Computed values

alpha-Al2O3, complex formed by a C substitutional on Al and a Mg substitutional on Al, charge -1, spin 1/2, about C1 symmetry, nucleus: O with 1 C at 1.41 Å and 3 Al at 1.95 to 2.13 Å, 1.41 Å from the atom with the most spin / HSE06 / principal ¹⁷O hyperfine value (smallest in size) -21.7 MHz / principal ¹⁷O hyperfine value (middle in size) -24.5 MHz / principal ¹⁷O hyperfine value (largest in size) -55.4 MHz / core-polarization part of the isotropic ¹⁷O hyperfine coupling 5.36 MHz
zinc-blende ZnS [F-43m], Na on Zn's site next to a vacancy of Zn, charge -1, atom: Zn with 4 S at 2.30 to 2.41 Å and 1 Na at 2.97 Å, 3.0 Å from the defect / PBEsol ΔSCF on r²SCAN geometries (remark: such values missed their lab check, which had only other elements) / core-level Zn 2p binding-energy shift (relative to the perfect crystal) -0.64 eV
TiC [Fm-3m], Cl_i migration, at the energy minimum Cl displaces one C atom and sits on its lattice site / RPBE on rescaled r²SCAN geometries (remark: not checked against measurements; the lowest interstitial has a host atom off its site, which may take a high barrier to reach; the small cell strains the saddle, raising its energy; a lower path may have been missed) / migration barrier for diffusion in three dimensions (without zero-point energy) 5.12 eV / migration barrier for diffusion in three dimensions (with zero-point energy from r2SCAN) 5.11 eV
wurtzite AlN, complex formed by a Ga substitutional on Al and a Li substitutional on Al, charge +1, spin 3/2, about Cs symmetry, nucleus: Al with 4 N at 1.87 to 1.89 Å, 1.89 Å from the atom with the most spin, mean of 2 alike / HSE06 (remark: the isotropic part lacks core polarization) / isotropic ²⁷Al hyperfine coupling a -8.76 MHz / axial ²⁷Al hyperfine coupling b (A∥ = a + 2b) 0.39 MHz
F-covered (11.5 per nm²) rearranged C54-TiSi2(001), starting from the bare surface, in-plane supercell area: 1.57 nm2 / r²SCAN+rVV10 (remark: a rebuilt layer, which a real surface needn't reach; from a provisional projection) / mean ICOHP of the intact back bonds to Si, Ti before the modification (surface Ti bonded to 1 F of the added atoms) -1.64 eV / mean ICOHP of the intact back bonds to Si, Ti after the modification (surface Ti bonded to 1 F of the added atoms) -1.63 eV
Si(110), with one H on each top Si atom, reaction Si-H* + Si2Cl6 → Si-Si(SiCl3)Cl2* + HCl (ligand exchange on a hydrogen-ended surface; SiCl3 = trichlorosilyl), 1.25 nm² cell / RPBE//r²SCAN+rVV10 (remark: not checked against measurements) / adsorption energy before reaction (negative if bound) 0.34 eV / reaction energy (from the separated reactants to the separated products) 1.45 eV / reaction energy (from the separated reactants to the separated products, at the best site found) 1.37 eV / reaction energy (from the separated reactants to the adsorbed products, before desorption) 1.50 eV / desorption energy of the gaseous product -0.06 eV
Cl-modified Cu(110) (8.4 Cl nm⁻² added to the bare surface), recoil ejection of Cl from the surface, Cl atom 0.41 Å below the topmost atom, with 3 Cl-Cu bonds to the surface, recoil along the outward surface normal, 0.72 nm² cell, 0 K / r²SCAN+rVV10 on r²SCAN geometries (remark: the same calculation in r2SCAN missed its lab check on differences between elements' cohesive energies) / frozen-atom removal energy (to take neutral Cl far away with every atom frozen) 3.39 eV
CoSi2 [Fm-3m], randomly placed F atoms on Co sites, 12.1 per 100 lattice sites, or 36% of the Co sites, atoms at rest, averaged over directions / LDA + Kubo-Greenwood on PBEsol geometries (remark: the true value may be far higher, owing to localization; the lattice partly rebuilt itself on relaxing; a cell changed shape, which a film might not allow) / residual resistivity 345 μΩ cm / residual resistivity per defect concentration 29 μΩ cm per % of sites
pristine Au(111), band of the symmetric C-H stretch of CH3 bonded to N (2 modes per cell) at the reacting site after the step SiMe3(NMe2) → SiMe3* + NMe2*, slab model with a cell area of 1.2 nm² / rev-vdW-DF2 (remark: the real surface's full reconstruction is left out; the product may have lower forms) / mean length of the stretching bonds 1.107 Å
beta-Si3N4 [P63/m], Se substitutional on N, charge +2, spin 1/2, on the N site with 3 Si at a mean 1.73 Å, about C3h symmetry, nucleus: Si with 3 N at 1.68 to 1.69 Å and 1 Se at 2.25 Å, 2.25 Å from the atom with the most spin, mean of 3 alike / PBEsol on HSE06 geometries (remark: the isotropic part lacks core polarization) / isotropic ²⁹Si hyperfine coupling a 6.31 MHz / axial ²⁹Si hyperfine coupling b (A∥ = a + 2b) 0.24 MHz
substitutional Ca on the Ga site near the interface of Al2O3 on GaN(0001), 3.3 Å from the Al2O3/Ga-face GaN(0001) interface (interface 1), on the GaN side / r2SCAN (remark: one site in one model; shallow levels aren't counted) / stable charge with the Fermi level at the VBM of GaN 1 e / stable charge with the Fermi level at the CBM of GaN -1 e
amorphous SiO2 on amorphous InGaZnO4, O vacancy with added NH (charge 0; 1.6 Å into the amorphous InGaZnO4 from the interface; nearest its centre are H at 0.5 Å, N at 0.5 Å and In at 2.3 Å) in a stack / PBEsol on HSE06 geometries (remark: atoms' shifts narrowly missed their lab check; one small model of the interface) / initial-state O 1s binding-energy shift caused by the defect (one atom 3.0 Å from the defect's centre, the higher in value of 2 sorts there) 0.04 eV / initial-state O 1s binding-energy shift caused by the defect (one atom 3.2 Å from the defect's centre) -0.03 eV / initial-state O 1s binding-energy shift caused by the defect (one atom 3.3 Å from the defect's centre) 0.02 eV / initial-state Zn 2p binding-energy shift caused by the defect (one atom 3.3 Å from the defect's centre) 0.04 eV / initial-state O 1s binding-energy shift caused by the defect (mean over 2 atoms 3.4 Å from the defect's centre) -0.06 eV / initial-state O 1s binding-energy shift caused by the defect (mean over 2 atoms 3.6 Å from the defect's centre) -0.11 eV